{"formula": "amorphous oxide of Ga and Zn in the atomic ratio 2:1", "case": "H atom (neighbours Zn at 1.75 Å (which has 3 O), Ga at 1.88 Å (4 O); nearest O at 2.55 and 2.59 Å; H at 1.77 Å) with the most spin in its sphere at an O vacancy holding two H (charge +1; as two H on metals; the missing O was bonded to 2 Ga and 1 Zn; nearest metals Zn at 1.8 Å, Ga at 1.9 Å, Ga at 2.2 Å, Ga at 3.0 Å and Ga at 3.3 Å)", "xc": "r2SCAN meta-GGA", "remark": "a learned potential made the glass; the structure isn't a minimum in HSE06; this form is never the stable one in HSE06", "isotropic hyperfine coupling a_iso(¹H) [MHz]": 690, "¹H A-tensor principal value (smallest by absolute value) [MHz]": 685, "intermediate-magnitude principal value of the ¹H hyperfine tensor [MHz]": 689, "A_max(¹H) (hyperfine principal value of largest magnitude) [MHz]": 695}
{"formula": "bare Ru(0001)", "case": "reaction [C6H17N2Si]* + HfCpCl3 → Cl* + [C6H17N2Si]Hf(C5H5)Cl2* (HfCpCl3 = trichloro(cyclopentadienyl)hafnium) at a full inhibitor layer of bis(dimethylamino)dimethylsilane (bound by SiMe2(NMe2)2 → SiC6H17N2* + ½ H2; 1.9 per nm²), 1.57 nm² cell", "xc": "r2SCAN+rVV10", "remark": "not checked against measurements; from a constrained structure, not a true saddle", "transition-state energy relative to the separated reactants [eV]": 0.60, "reaction barrier from the adsorbed state [eV]": 1.20}
{"formula": "am-SiO2 with a surface OH concentration of 4.1 per nm²", "case": "N atom (in C2H8NSi; bonded to 2 C and Si; accepting an H bond from O) of the adsorbed product of the step O-SiH(NMe2)2* → O-SiH2(NMe2)* + MeN=CH2 (earlier: SiH(NMe2)3 binds at O-H and loses NMe2 as HNMe2), adsorbed at a surface density of 0.69 × 10¹⁴ per cm²", "xc": "r2SCAN ΔSCF on r2SCAN+rVV10 geometries", "remark": "not checked against measurements; one small patch, and a learned potential made the glass; the surface is metastable, as it has a lower form; the product may have lower forms", "E_B(N 1s) − E_B(N 1s, N bonded to 2 C and Si in gas-phase SiH(NMe2)3) [eV]": 1.07, "initial-state N 1s binding-energy shift vs. N bound to 2 C and Si in gas-phase tris(dimethylamino)silane (TDMAS) [eV]": 1.65, "final-state (screening) part of the N 1s shift (relative to N bonded to 2 C and Si in gaseous SiH(NMe2)3) [eV]": -0.58}
{"formula": "bare tungsten(110)", "case": "reaction Zr(NMe2)4 → C8H23N4Zr* + H* (by C-H scission; Zr(NMe2)4 = tetrakis(dimethylamido)zirconium), 1.13 nm² periodic slab, gas held at 10 Pa", "xc": "transition-state theory on optB88-vdW//r2SCAN+rVV10", "remark": "r2SCAN+rVV10 missed its lab check on sticking probabilities", "log₁₀ of the net reaction rate per surface site (s⁻¹) at 150 °C, side reactions ignored": 4.2, "log₁₀ of the net reaction rate per surface site (s⁻¹) at 250 °C, side reactions ignored": 4.1, "log₁₀ of the net reaction rate per surface site (s⁻¹) at 350 °C, side reactions ignored": 4.1, "log₁₀ of the net reaction rate per surface site (s⁻¹) at 450 °C, side reactions ignored": 4.1}
{"formula": "polar orthorhombic HfO2 (space group 29) with cation-site Al at 6.25% and compensating O vacancies on 1.56% of the O sublattice", "case": "(111) film, -1% biaxial strain, Hf30Al2O63 SQS cell, homogeneous polarization switching with polar and spacer layers interchanged", "xc": "r2SCAN+rVV10", "remark": "another path to the same state is lower", "volume per cation at the transition state [Å³]": 33.82, "theoretical E_g (at the transition state) [eV]": 4.35}
{"formula": "gas-phase reaction W(NEtMe)5 → W(NHMe)(NEtMe)4 + C2H4", "xc": "PBE0-D3(BJ)", "remark": "not checked against measurements", "enthalpy of activation at 298 K (one step) [kJ mol⁻¹]": 227.0, "entropy of activation at 298 K and 1 bar (one step) [J/(mol K)]": -4}
{"formula": "Mg and Hf co-doped wurtzite GaN (16.7% and 16.7% of cation sites, respectively)", "case": "fully relaxed Ga32Mg8Hf8N48 supercell, one special quasi-random structure", "xc": "r2SCAN+rVV10", "remark": "not checked against measurements", "thickness-extensional coupling factor squared, k_t² [%]": 9.1}
{"formula": "gas-phase dissociation SiF3(Me-amd) → SiF3 + Me-amd", "case": "Me-amd: N,N'-dimethylacetamidinato", "xc": "r2SCAN-D4//ωB97X-D3(BJ)", "remark": "not checked against measurements", "bond dissociation energy at 0 K [eV]": 4.41}
{"formula": "gaseous OsO2F", "case": "name: fluorodioxoosmium", "xc": "ωB97M-V//ωB97X-D3(BJ)", "remark": "spin-contaminated", "ΔE for cation relaxation from the neutral equilibrium structure [eV]": -0.37}
{"formula": "gaseous ScCl2I", "case": "name: dichloroiodoscandium", "xc": "binary-encounter-Bethe (BEB) theory on Hartree-Fock orbitals with an ωB97M-V threshold", "remark": "not checked against measurements; Hartree-Fock's electronic state may differ from DFT's", "total ionization cross section at an incident electron energy of 10 eV [Å²]": 0.00589, "total ionization cross section at an incident electron energy of 12 eV [Å²]": 0.662, "total ionization cross section at an incident electron energy of 15 eV [Å²]": 2.83, "total ionization cross section at an incident electron energy of 20 eV [Å²]": 6.66, "total ionization cross section at an incident electron energy of 30 eV [Å²]": 11.0, "total ionization cross section at an incident electron energy of 50 eV [Å²]": 13.9}
{"formula": "the gas-phase dissociative ionization e⁻ + MoO2(Me-amd) → MoO(Me-amd) + O⁺ + 2 e⁻", "case": "Me-amd: N,N'-dimethylacetamidinato", "xc": "r2SCAN-D4//ωB97X-D3(BJ)", "remark": "not checked against measurements", "thermochemical reaction threshold ΔE(0 K) [eV]": 20.74}
{"formula": "gaseous carbon dioxide (CO2)", "case": "C atom (bonded to 2 O), molecule in vacuo", "xc": "r2SCAN+rVV10", "d(C–O) [Å]": 1.16}